{"formula": "(10-10)-oriented Y3ZnGa3Ge2 surface", "sg": "#189", "case": "12.2 Å thick film", "xc": "DFT-HSE06", "WF [eV]": 2.97}
{"formula": "Ir2RhAl8", "sg": "Immm", "case": "(001) surface, 17.1 Å film", "xc": "DFT-PBEsol", "WF [eV]": 4.68}
{"formula": "La2Sc2Ge2N", "sg": "#139", "case": "neutral antisite Ge on the Sc sublattice, periodic cell with 35 atoms", "xc": "DFT-r2SCAN", "average nearest-neighbor outward relaxation at the defect site [Å]": 0.123, "largest host-atom relaxation distance [Å]": 0.123}
{"formula": "(010)-oriented ordered MoSi0.5Ge1.5 surface", "sg": "#8", "case": "4.9 Å thick film", "xc": "DFT-HSE06", "WF [eV]": 4.78}
{"formula": "MnFeCoNi", "sg": "#156", "xc": "PET-OMat-S (machine-learned potential)", "formation energy per atom [eV atom⁻¹]": 0.03}
{"formula": "InGa2Al4N7", "sg": "#160", "case": "neutral N vacancy (site 2 of 7), periodic cell with 42 atoms", "xc": "r2SCAN+D4", "computed maximum bandgap in the neighbourhood of the Fermi energy [eV]": 1.687, "computed electronic gap between occupied and empty levels [eV]": 0.000}
{"formula": "(100)-oriented Fe2PtNi surface", "sg": "#139", "case": "3.6 Å thick film", "xc": "r2SCAN+rVV10", "N(E) within ~0.2 eV of E_F [states/eV per atom]": 0.837, "spin polarization around the Fermi energy [%]": -58.79, "max. atomic spin moment m_s [Bohr magnetons]": 3.331}
{"formula": "CuHg2GaTe4", "sg": "#82", "xc": "DFT-r2SCAN", "unit-cell edge length a [Å]": 6.324, "unit cell dimension c [Å]": 12.44}
{"formula": "GeBiGaTe4", "sg": "#12", "case": "nanosheet, thickness 1 layer", "xc": "r2SCAN+SOC", "N(E) within ~0.2 eV of E_F [states/eV per atom]": 0.319}
{"formula": "Rh3Ni", "sg": "#47", "xc": "DFT (LDA)", "remark": "doubtful: it includes the strain energy of another functional's geometry", "formation energy per atom [eV atom⁻¹]": 0.04}
{"formula": "Cd4Hg2SSe5", "sg": "R3", "xc": "r2SCAN+D3(BJ)-ATM", "computed maximum bandgap in the neighbourhood of the Fermi energy [eV]": 0.528, "computed electronic gap between occupied and empty levels [eV]": 0.528}
{"formula": "Zr4Au4AlGa3", "sg": "#215", "xc": "DFT-PBEsol", "formation energy per atom [eV atom⁻¹]": -0.59}
{"formula": "FePO4", "sg": "C2", "case": "As substituting for P, 1 in 4", "xc": "DD-RSH-CAM", "computed maximum bandgap in the neighbourhood of the Fermi energy [eV]": 7.904, "computed electronic gap between occupied and empty levels [eV]": 7.904, "net spin magnetisation per cell [Bohr magnetons]": 0.000, "max. atomic spin moment m_s [Bohr magnetons]": 4.298}
{"formula": "(010)-oriented Sc2BiSbO8 surface", "sg": "#65", "case": "10.4 Å thick film", "xc": "r2SCAN+D3(BJ)-ATM", "surface energy γ [J m-2]": 0.92}
{"formula": "WPt6In", "sg": "#123", "case": "neutral antisite W on the In sublattice, periodic cell with 32 atoms", "xc": "DFT-HSE06", "N(E) within ~0.4 eV of E_F [states/eV per atom]": 0.633}
{"formula": "(100)-oriented RbAuSe surface", "sg": "#63", "case": "13.5 Å thick film", "xc": "DFT-HSE06", "computed smallest direct gap [eV]": 2.572}
{"formula": "Sc4Co15NiAl4", "sg": "R3m", "xc": "DFT-r2SCAN", "unit-cell edge length a [Å]": 9.500, "unit cell dimension c [Å]": 11.90}
{"formula": "Ca6SSe3Te2", "sg": "#12", "xc": "DFT-HSE06", "computed E_g [eV]": 2.52}
{"formula": "NbMo2ReS8", "sg": "Pmm2", "case": "neutral Nb-on-Mo antisite (site 1 of 2), 24-atom cell", "xc": "DFT-r2SCAN", "N(E) within ~0.4 eV of E_F [states/eV per atom]": 0.294}
{"formula": "NaCl", "sg": "#71", "case": "Te-for-Cl substitution, +0.75% biaxial strain in the (110) plane, 1/16 doping", "xc": "PET-OMat-S (machine-learned potential)", "energy of substitution [eV]": 3.99}
{"formula": "YbNi4As2", "sg": "P42/mnm", "case": "(001) surface, 5.5 Å film", "xc": "r2SCAN+rVV10", "WF [eV]": 4.11}
{"formula": "Sr4Zn3Ge", "sg": "#25", "case": "neutral Zn self-interstitial, periodic cell with 32 atoms", "xc": "SOGGA11", "N(E) within ~0.4 eV of E_F [states/eV per atom]": 0.688}
{"formula": "(010)-oriented SrAgAl2Si surface", "sg": "#44", "case": "10.9 Å thick film", "xc": "DFT-HSE06", "N(E) within ~0.2 eV of E_F [states/eV per atom]": 0.315}
{"formula": "(110)-oriented Sr4Mg3Zn2 surface", "sg": "#12", "case": "4.3 Å thick film", "xc": "DFT-PBEsol", "surface energy γ [J m-2]": 0.63}
{"formula": "Y4InSnC2", "sg": "P-6m2", "xc": "DFT-r2SCAN", "unit-cell edge length a [Å]": 3.625, "unit cell dimension c [Å]": 16.01, "ρ [g/cm3]": 5.588, "mean nearest-neighbour distance [Å]": 2.710, "separation of the closest pair of atoms [Å]": 2.479}
{"formula": "Y4BiAs2Se", "sg": "#10", "case": "neutral Bi self-interstitial, periodic cell with 32 atoms", "xc": "DFT-r2SCAN", "largest host-atom relaxation distance [Å]": 2.843}
{"formula": "GdSnO", "sg": "P4/nmm", "case": "neutral Gd vacancy, 24-atom cell", "xc": "DFT-PBEsol", "average nearest-neighbor outward relaxation at the defect site [Å]": 0.213, "largest host-atom relaxation distance [Å]": 0.217}
{"formula": "CsK2Br3", "sg": "#71", "case": "neutral Br vacancy (site 2 of 2), pure-element reservoirs, 30-atom supercell", "xc": "DFT-HSE06", "energy of formation [eV]": 4.25}
{"formula": "B4AsP3", "sg": "#215", "xc": "DFT-HSE06", "onset energy of strong light absorption (abs. coeff. 10/μm) [eV]": 4.337, "R(589 nm) [%]": 24.15, "real part of the complex refractive index at 589 nm": 2.933, "optical extinction coefficient at a wavelength of 589 nm": 0.006, "real part of the complex refractive index at 193 nm": 4.812, "optical extinction coefficient at a wavelength of 193 nm": 1.627}
{"formula": "CuAlSSe", "sg": "I212121", "case": "Sn substituting for Al, 1 in 8", "xc": "DFT-HSE06", "remark": "doubtful", "computed maximum bandgap in the neighbourhood of the Fermi energy [eV]": 1.008}
{"formula": "SrPb2Te2Se", "sg": "#12", "xc": "HISS", "hole effective mass (harmonic mean over directions) [m_0]": 0.318, "SrPb2Te3–SrPb2Se3 mixing energy (P-3m1 endmembers as reference) [meV atom⁻¹]": 7.016}
{"formula": "Na3Ba3As2Bi", "sg": "#189", "xc": "DFT-PBEsol", "C13 [GPa]": 19.22, "C33 [GPa]": 66.20, "C44 [GPa]": 25.32, "Poisson's ratio from the Hill-averaged bulk and shear moduli": 0.214, "v_L (polycrystal) [km s⁻¹]": 3.466, "polycrystalline transverse sound velocity [km s⁻¹]": 2.090}